Calculated properties

When tetragonal Co3Fe2Ru in No. 123 is calculated with PBEsol, the mean atomic volume is 11.2 A^3/atom. When palladium(111) surface (18.2-Å-thick slab) is calculated with revPBE, the mean density of states in a window of roughly ±0.2 eV centred on EF is 2.264 states/eV per atom.